[RPA@PBEsol] Ni7Mn (Fm-3m) (remark: doubtful: it includes the strain energy of another functional's geometry): formation energy = -0.08 eV per atom
[r2SCAN+rVV10] Mn2InGe (I4mm): formation energy = -0.02 eV per atom
[TM] InLa2Te (P4/mmm): formation energy = -0.98 eV per atom
[r²SCAN] HgIn2Se2Te2 (C2): formation energy = -0.49 eV per atom
[r²SCAN] In3La2Ge (Pmm2): formation energy = -0.67 eV per atom
[r2SCAN+D3(BJ)] Zn3Cd3Se2Te4 (Cm) (remark: doubtful: it includes the strain energy of another functional's geometry): formation energy = -0.57 eV per atom
[r²SCAN] AgY2Si (Fm-3m): formation energy = -0.50 eV per atom
[r2SCAN+rVV10] YSc3Al4Ge4 (Cm) (remark: doubtful: it includes the strain energy of another functional's geometry): formation energy = -0.67 eV per atom
[GAM] ZnCu2GeSe2STe (P1): formation energy = -0.21 eV per atom
[vdW-DF-cx] InPdSr (C2/m): formation energy = -0.65 eV per atom
[r2SCAN+rVV10] ordered AlP0.6As0.4 (R3m) (remark: doubtful: it includes the strain energy of another functional's geometry): formation energy = -0.67 eV per atom
[r2SCAN+rVV10] TaRuSb (F-43m): formation energy = -0.45 eV per atom
[GGA-PBEsol] CdZn4Te4S (I-4): formation energy = -0.45 eV per atom
[GGA-PBEsol] MgZnGeSe4 (I-4): formation energy = -0.62 eV per atom
[revTPSS] Bi2SrBa2 (P-3m1) (remark: doubtful: it includes the strain energy of another functional's geometry): formation energy = -0.95 eV per atom
[PET-OMat-S (machine-learned potential)] Cr2Pt3 (I4/mmm): formation energy = -0.21 eV per atom
[r²SCAN] ZrSiC2 (P63mc): formation energy = -0.11 eV per atom
[PET-OMat-S (machine-learned potential)] Mo2NbTaP4 (Amm2): formation energy = -0.79 eV per atom
[r²SCAN] AuCsTe (Cmcm): formation energy = -0.81 eV per atom
[HSE06] ordered Sn0.2Ge0.7Si0.1 (Cm): formation energy = 0.04 eV per atom
[GGA-PBEsol] AgRaSF (P4/nmm): formation energy = -1.99 eV per atom
[PET-MAD-S 1.6 (machine-learned potential)] PdBaP (P63/mmc): formation energy = -1.10 eV per atom
[LDA] Cd2Si2P3As (C2): formation energy = -0.18 eV per atom
[RPA@r2SCAN] zinc-blende ZnSe (F-43m): formation energy = -0.90 eV per atom [measured: formation enthalpy -163 kJ/mol (298 K)]
[PET-OMAD-S (machine-learned potential)] Ge3Si2C (I-4m2): formation energy = 0.35 eV per atom
[MS-PBEl] CsCdTlCl6 (P312): formation energy = -1.13 eV per atom
[HSE06] CoPtNiAl3 (P4mm) (remark: doubtful: it includes the strain energy of another functional's geometry): formation energy = -0.75 eV per atom
[HSE06] ordered ScTe0.5Se0.5 (R-3m) (remark: doubtful: it includes the strain energy of another functional's geometry): formation energy = -1.52 eV per atom
[r2SCAN+SOC] Ga3Y6Mg2Si (I4mm): formation energy = -0.47 eV per atom
[PET-OMat-S (machine-learned potential)] WNi3B4 (Cm): formation energy = -0.17 eV per atom
[r²SCAN] CaScCo2Pb2 (P-3m1): formation energy = -0.18 eV per atom
[HSE06] AlNiCoNb (F-43m) (remark: doubtful): formation energy = -0.49 eV per atom